{"compound": "orthorhombic dimolybdenum carbide", "space_group": "Pbcn", "system": "rhenium diffusion by exchange with a vacancy, on Mo's site, paired with a vacancy of Mo, axes a < c < b, rich limits set by the pure elements or spontaneous vacancies, ignoring other compounds", "method": "r2SCAN meta-GGA", "remark": "this method missed its lab check; diffusion in real samples may be far faster", "activation energy of diffusion with equilibrium vacancies (Mo-rich) [eV]": 5.06, "activation energy of diffusion with equilibrium vacancies (C-rich) [eV]": 4.80}
{"compound": "SiCl2I* → SiCl2* + I* on the Ni/Si-terminated NiSi(010) surface (lattice parameters b < a < c)", "method": "optB88-vdW//rev-vdW-DF2", "remark": "not checked against measurements", "reaction energy (each species adsorbed separately) [eV]": -0.72}
{"compound": "Si2Cl6 adsorbed on Si-terminated CoSi2(111) precovered with 5.4 Co per nm²", "system": "1.12 nm² cell", "method": "RPBE//rev-vdW-DF2", "remark": "the same calculation in rev-vdW-DF2 missed its lab check on clean surfaces", "adsorption energy (negative if bound) [eV]": 0.33}
{"compound": "amorphous In-Ga oxide (In:Ga = 2:1)", "system": "Ga atom (neighbours O at 1.83, 1.85 and 1.90 Å; H at 1.58 Å; nearest metal Ga at 3.01 Å; 1.58 Å from the defect) at an O vacancy holding two H (charge 0; as two H on metals; the missing O was bonded to 2 In and 2 Ga; nearest metals Ga at 2.0 Å, Ga at 2.0 Å, In at 2.6 Å, In at 2.6 Å and Ga at 3.5 Å)", "method": "HSE06 ΔSCF on r2SCAN geometries", "remark": "not checked against measurements; a learned potential made the glass", "core-level Ga 2p binding-energy shift (relative to its element's mean in the defect-free film) [eV]": 0.28}
{"compound": "monoclinic HfO2(001) after amination, with bridge-bonded NH2 at 3.8 nm⁻² and bridge-bonded OH at 3.8 nm⁻²", "system": "surface Hf atom (bonded to 6 O, and to O of the adsorbate; 1.6 Å below the adsorbate-free surface's top heavy atom) beside reacted CO2 (turned into CH2NO2 (with NH2 from the slab, on Hf)), coverage 0.95 per nm²", "method": "r2SCAN ΔSCF on r2SCAN+rVV10 geometries", "remark": "its lab check passed, but had no case like this; the surface is metastable, as it has a lower form; other products may be lower; less sure for a transition metal in a compound", "core-level Hf 4f7/2 binding-energy shift (relative to the substrate's own line) [eV]": 0.28, "initial-state part of the Hf 4f7/2 shift (relative to the substrate's own line) [eV]": 0.13, "final-state (screening) part of the Hf 4f7/2 shift (relative to the substrate's own line) [eV]": 0.15}
{"compound": "β-gallium(III) oxide", "space_group": "C2/m", "system": "beryllium-indium pair (Be_Ga–In_Ga), charge 0, spin 1/2, on the Ga site with 4 O at a mean 1.84 Å and the Ga site with 6 O at a mean 2.00 Å, about C1 symmetry, nucleus: O with 1 Be at 1.61 Å and 2 Ga at 1.83 to 1.94 Å, 2.55 Å from the atom with the most spin", "method": "PBEsol on HSE06 geometries", "isotropic ¹⁷O hyperfine coupling a [MHz]": -7.71, "axial ¹⁷O hyperfine coupling b (A∥ = a + 2b) [MHz]": -20.8, "quadrupole coupling eQVzz/h of ¹⁷O [MHz]": 3.75, "net spin on the atom (in its Voronoi cell) [electrons]": 0.133}
{"compound": "amorphous indium-zinc oxide (1:2 In:Zn)", "system": "Zn atom (bonded to 4 O; 3.57 Å from the defect) at an O vacancy holding one H (charge +1; as H on metal; the missing O was bonded to 1 In and 3 Zn; nearest metals Zn at 1.7 Å, In at 1.9 Å, Zn at 2.2 Å, Zn at 2.7 Å and In at 3.3 Å)", "method": "LAK on r2SCAN geometries", "remark": "such values missed their lab check; a learned potential made the glass", "quadrupole coupling C_Q of ⁶⁷Zn [MHz]": -18.6}
{"compound": "shorted parallel-plate capacitor made of (0001)-oriented WZ Al0.86Sc0.14N and (111)-oriented, nitrogen-terminated TaN electrodes", "system": "8 cation planes thick, ordered alloy with zigzag chains of the rarer cation, rock-salt TaN strained to fit the film, abrupt single-domain model", "method": "r2SCAN+rVV10", "remark": "not checked against measurements", "mean out-of-plane polar cation-anion offset in the bulk [Å]": 0.56}
{"compound": "Au(111) (clean surface)", "system": "ordered monolayer of the sulfonic acid C10H5F17O3S (R-SO3H → RSO3* + ½ H2, R = 1H,1H,2H,2H-perfluorodecyl), 3.43 molecules per nm², 1 per cell", "method": "BEEF-vdW on rev-vdW-DF2 geometries", "remark": "this kind of calculation missed its lab check; such changes were mostly too negative; without the herringbone reconstruction", "change in work function on coating [eV]": 1.53}
{"compound": "gas-phase ligand exchange between SnHCl and AlH3 to form SnH2 and AlH2Cl", "method": "PW6B95-D3(BJ)//ωB97X-D3(BJ)", "remark": "not checked against measurements", "reaction enthalpy at 298 K [kJ/mol]": -23.9}
{"compound": "MoO2I2 on the (110) surface of molybdenum precovered with 10.7 NH species per nm²", "system": "1.12 nm² cell", "method": "rev-vdW-DF2", "remark": "the layer rearranges into a higher form than its reference, and a lower one may exist", "shortest bond from adsorbate Mo to surface Mo [Å]": 2.70, "shortest bond from adsorbate I to surface Mo [Å]": 2.90, "shortest bond from adsorbate O to surface Mo [Å]": 2.03, "longest Mo-I bond length within the adsorbate [Å]": 2.99, "longest Mo-O bond length within the adsorbate [Å]": 2.11}
{"compound": "an intermediate of the gas-phase ligand exchange AlH(C2H5)2 + AlH3 → AlH2(C2H5) + AlH2(C2H5)", "system": "singlet, with both the old and the new bonds", "method": "PW6B95-D3(BJ)//ωB97X-D3(BJ)", "remark": "not checked against measurements", "enthalpy at 298 K relative to the separated reactants [kJ/mol]": -127.0}
{"compound": "4H-SiC", "space_group": "P63mc", "system": "B on Si's site next to S on C's site, 4H polytype, charge 0, spin 1/2, on the hexagonal site of C and the hexagonal site of Si, about Cs symmetry, nucleus: Si with 4 C at 1.88 to 1.90 Å, 2.83 Å from the atom with the most spin", "method": "HSE06 hybrid DFT", "remark": "the cell is far too small for this state; sensitive to the k-mesh", "net spin on the atom (in its Voronoi cell) [electrons]": 0.046, "net p spin on the atom (in its PAW sphere) [electrons]": 0.005, "net d spin on the atom (in its PAW sphere) [electrons]": 0.009}
{"compound": "rhombohedral LAO", "space_group": "R-3c", "system": "hydrogen-hydrogen pair (H_i–H_i), charge 0, atom: O with 2 Al at 1.91 Å and 4 La at 2.45 to 3.10 Å, 2.1 Å from the defect", "method": "PBEsol ΔSCF on r2SCAN geometries", "remark": "such values missed their lab check", "core-level O 1s binding-energy shift (relative to the perfect crystal) [eV]": -0.20}
{"compound": "amorphous In-Ga oxide (In:Ga = 1:5)", "system": "O atom (bonded to 1 In and 2 Ga at 1.83 to 2.12 Å), defect-free, quenched sample 4", "method": "LAK on r2SCAN geometries", "remark": "such values missed their lab check; a learned potential made the glass", "quadrupole coupling C_Q of ¹⁷O [MHz]": 4.85}
{"compound": "rock salt AlN with As on 2.08% of the anion sites", "system": "stress-free, Al48N47As cell", "method": "HSE06 on r2SCAN+rVV10 geometries", "remark": "this method missed its lab check", "calculated band gap (counting any defect levels) [eV]": 5.03}
{"compound": "AlN(10-10) with coadsorbed OH and H, one on each first-layer Al and N atom, respectively", "system": "Cl atom (bonded to Si; one of 4 alike) of intact adsorbed SiCl4, coverage 1.08 per nm²", "method": "r2SCAN ΔSCF on r2SCAN+rVV10 geometries", "remark": "not checked against measurements; the surface is metastable, as it has a lower form; at best metastable, as a reacted form is lower", "core-level Cl 2p3/2 binding-energy shift (relative to Cl bonded to Si in gaseous SiCl4) [eV]": -3.56, "initial-state part of the Cl 2p3/2 shift (relative to Cl bonded to Si in gaseous SiCl4) [eV]": -2.40, "final-state (screening) part of the Cl 2p3/2 shift (relative to Cl bonded to Si in gaseous SiCl4) [eV]": -1.16}
{"compound": "corundum (aluminum oxide)", "system": "scandium at the aluminum position (Sc_Al), charge +1, spin 1/2, about C1 symmetry, nucleus: O with 3 Al at 1.86 to 2.01 Å, with the most spin", "method": "HSE06 hybrid DFT", "isotropic ¹⁷O hyperfine coupling a [MHz]": -46.9, "axial ¹⁷O hyperfine coupling b (A∥ = a + 2b) [MHz]": -96.9, "quadrupole coupling eQVzz/h of ¹⁷O [MHz]": -10.5, "field-gradient asymmetry η": 0.25, "net spin on the atom (in its Voronoi cell) [electrons]": 0.607, "net s spin on the atom (in its PAW sphere) [electrons]": 0.010}
{"compound": "magnesium aluminum oxide spinel", "space_group": "Fd-3m", "system": "interstitial gold atom (Au_i)", "method": "DD-RSH-CAM", "remark": "a lower state may be missing; spin-orbit coupling matters here, and is left out; less sure for a partly filled d or f shell; an unsure finite-size correction; the carriers may be the host's own; a charge may not be stable; the host's gap may be too wide; this method missed its lab check", "transition level above valence band (+5/+4) [eV]": 1.35, "transition level below conduction band (+5/+4) [eV]": 7.88}
{"compound": "HBr/Si(100) at a coverage of 0.8 HBr per nm² (starting from the clean p(2×2) buckled-dimer surface)", "system": "recoil ejection of H from the surface, kick along the outward normal to the H atom, which has 1 H-Si bond to the surface and lies 0.63 Å below the highest atom, 1.18 nm² cell at 0 K", "method": "r2SCAN molecular dynamics", "remark": "this method missed its lab check on differences between elements' cohesive energies", "threshold recoil energy [eV]": 3.59, "ratio of the threshold recoil energy to the frozen-atom removal energy": 1.03}
{"compound": "gaseous WCl2", "system": "name: tungsten dichloride", "method": "binary-encounter-Bethe (BEB) theory on G0W0 levels//ωB97X-D3(BJ)", "remark": "not checked against measurements; a ground state's spin is unsure", "total electron-impact ionization cross section at 70 eV [Å²]": 12.9, "total electron-impact ionization cross section at 100 eV [Å²]": 12.3, "total electron-impact ionization cross section at 200 eV [Å²]": 9.42, "total electron-impact ionization cross section at 500 eV [Å²]": 5.40, "total electron-impact ionization cross section at 1000 eV [Å²]": 3.24}
{"compound": "cubic niobium metal", "space_group": "Im-3m", "system": "interstitial beryllium atom (Be_i)", "method": "PBEsol on r2SCAN geometries", "remark": "not checked against measurements", "solution energy (against bulk Be) [eV]": 2.25}
{"compound": "amorphous form of In2O3", "system": "In atom (bonded to 5 O; 2.94 Å from the defect) at interstitial H (charge -1; as a hydroxyl; nearest metals In at 2.4 Å, In at 2.5 Å, In at 2.7 Å, In at 2.9 Å and In at 2.9 Å)", "method": "LAK on r2SCAN geometries", "remark": "such values missed their lab check, which had only other elements; a learned potential made the glass; it may ionize in a larger cell; metals trap two of the electrons, and in HSE06 such forms are almost never as stable as charge +1; includes a lasting rearrangement of the glass", "quadrupole coupling C_Q of ¹¹⁵In [MHz]": 261}
{"compound": "gaseous GaH(NMe3)", "system": "name: hydrido(trimethylamine)gallium", "method": "binary-encounter-Bethe (BEB) theory on G0W0 levels//ωB97X-D3(BJ)", "remark": "not checked against measurements", "electron-impact ionization rate coefficient (Maxwellian electrons, kT = 2 eV) [m³/s]": 1.3e-15, "electron-impact ionization rate coefficient (Maxwellian electrons, kT = 3 eV) [m³/s]": 6.6e-15, "electron-impact ionization rate coefficient (Maxwellian electrons, kT = 5 eV) [m³/s]": 3e-14, "electron-impact ionization rate coefficient (Maxwellian electrons, kT = 10 eV) [m³/s]": 1.3e-13}
{"compound": "Sc-doped polar orthorhombic Hf0.5Zr0.5O2 (Pca2₁) with Sc on 12.5% of cation sites and charge-compensating vacancies on 3.12% of O sites", "system": "(111) film at +2% biaxial strain, one quasi-random Hf14Zr14Sc4O62 cell, lowest unconstrained path found for polarization reversal in 32 formula units", "method": "r2SCAN+rVV10", "remark": "not checked against measurements; the polar phase is strongly distorted", "switching barrier [meV per formula unit]": 7.8}
{"compound": "a bilayer of WSSe (S-W-Se from the bottom) on WSSe (Se-W-S from the bottom) in AbA BcB stacking", "system": "at +4% biaxial strain, sites lettered from the bottom, anions in capitals", "method": "optB86b-vdW", "remark": "not checked against measurements", "electrostatic potential step (vacuum above minus below) [mV]": -79.3, "interlayer shear mode of rigid layers [cm-1]": 16.6, "interlayer breathing mode of rigid layers [cm-1]": 28.3, "splitting of the top two valence bands at K [meV]": 84, "mean electrostatic potential at the upper layer's atoms minus the lower's [mV]": -79.2}
{"compound": "Si adatom on the Si/W-terminated (110) surface of C11b WSi2", "system": "ideal cut", "method": "RPBE", "remark": "the same calculation in r2SCAN missed its lab check on pure metals' adatoms; this ideal face wouldn't be stable in equilibrium", "migration barrier (along [-110]) [eV]": 0.58, "migration barrier (across [-110]) [eV]": 0.58}
{"compound": "transition state for the gas-phase abstraction reaction AlH(CH3)2 + CF3 → Al(CH3)2 + CHF3", "system": "doublet path", "method": "ωB97X-D3(BJ)", "Al-H distance (breaking bond) [Å]": 1.77, "Al-H Mayer bond order (breaking bond)": 0.59, "C-H distance (forming bond) [Å]": 1.56, "C-H Mayer bond order (forming bond)": 0.39}
{"compound": "amorphous In-Zn oxide (In:Zn = 1:3)", "system": "Zn atom (neighbours O at 1.92, 2.02 and 2.03 Å; H at 1.64 Å; nearest metal Zn at 2.74 Å; 1.64 Å from the defect) at interstitial H (charge -1; as H on metal; nearest metals Zn at 1.6 Å, Zn at 1.7 Å, Zn at 2.7 Å, In at 2.9 Å and Zn at 3.2 Å)", "method": "r2SCAN ΔSCF", "remark": "not checked against measurements; a learned potential made the glass; usually not the lowest form at this charge; includes a lasting rearrangement of the glass; without the cell's charged background, about 0.2 eV higher per unit of positive charge", "core-level Zn 2p binding-energy shift (relative to its element's mean in the defect-free film) [eV]": 0.14}
{"compound": "Si0.5Ge0.5(100) with Si–OH and Ge–H on every dimer, alternating between the two sides of the row", "system": "etch step (*Ge)2(*GeH)Si(OH) + HF(g) + HF(g) → (*Ge)2SiF(OH) + *GeH2 + HF(g) (HF breaking the Si-Ge dimer bond, with a second HF as the proton's relay), at the Si that starts bonded to O at 1.66, Ge at 2.39, Ge at 2.39 and Ge at 2.46 Å, whose 2.46 Å bond breaks, 1.22 nm² cell", "method": "RPBE//r2SCAN+rVV10", "remark": "r2SCAN+rVV10 missed its lab check on barriers; a higher saddle may lie on the way; one random arrangement of the alloy", "activation barrier (from the adsorbed state) [eV]": 1.42, "transition-state energy (relative to the separated reactants) [eV]": 0.77, "reverse barrier (from the adsorbed products) [eV]": 1.73}
{"compound": "gas-phase dissociative electron attachment e⁻ + MgCp(NHtBu) → MgCp⁻ + NHtBu", "method": "r2SCAN-D4//ωB97X-D3(BJ)", "remark": "not checked against measurements", "thermochemical threshold energy at 0 K [eV]": 2.32}
{"compound": "amorphous indium-zinc oxide (2:1 In:Zn)", "system": "O atom (bonded to 3 In and 1 Zn; 3.23 Å from the defect) at an O vacancy holding two H (charge +2; as one H on metal and a hydroxyl; the missing O was bonded to 4 In; nearest metals In at 2.1 Å, In at 2.3 Å, In at 2.3 Å, In at 2.7 Å and Zn at 3.7 Å)", "method": "r2SCAN meta-GGA", "remark": "such values missed their lab check; a learned potential made the glass", "quadrupole coupling C_Q of ¹⁷O [MHz]": 2.94, "field-gradient asymmetry η": 0.79}